DFT results

crystal  symmetry  case  theory  remark  lattice thermal conductivity κL at 200 K [W m⁻¹ K⁻¹]  lattice thermal conductivity κL at 400 K [W m⁻¹ K⁻¹]  lattice thermal conductivity κL at 600 K [W m⁻¹ K⁻¹]
ZnInGaO₄ (indium gallium zinc oxide)  R3m  Na at the Ga position (Na_Ga), ordered approximant, 1e20 defects/cc, each with charge -2, excl. free-carrier scattering, directional avg.  HSE06 (partly with r2SCAN force constants) + T-matrix and Boltzmann transport  the same calculation in r2SCAN missed its lab check on dopants that give free carriers; the defect's scattering is probably a little low; the real, disordered material conducts heat much less well  35.7  15.9  10.3
3C-silicon carbide  -  Ge at the Si position (Ge_Si), charge q = 0, n_def = 1×10²⁰ cm⁻³  PBEsol (partly with r2SCAN force constants) + T-matrix and Boltzmann transport  the same calculation in r2SCAN missed its lab check; may not be converged in the phonon mesh  365  186  128